{"formula": "KPbO2", "sg": "P-1", "xc": "DFT-r2SCAN", "bulk modulus B0 [GPa]": 37}
{"formula": "Y4GaAsS2", "sg": "P2/m", "xc": "DFT-r2SCAN", "bulk modulus B0 [GPa]": 78}
{"formula": "YZr4S8", "sg": "R-3m", "xc": "DFT-r2SCAN", "bulk modulus B0 [GPa]": 61}
{"formula": "LaIrSiN", "sg": "P4/nmm", "xc": "DFT-r2SCAN", "bulk modulus B0 [GPa]": 175}
{"formula": "Ti4V", "sg": "P-1", "xc": "DFT-r2SCAN", "bulk modulus B0 [GPa]": 111}
{"formula": "CaPdPt3B", "sg": "P6/mmm", "xc": "DFT-r2SCAN", "bulk modulus B0 [GPa]": 167}
{"formula": "Ba6MgPd", "sg": "Amm2", "xc": "DFT-r2SCAN", "bulk modulus B0 [GPa]": 10}
{"formula": "Cu6NbVSe8", "sg": "P-42m", "xc": "DFT-r2SCAN", "bulk modulus B0 [GPa]": 39}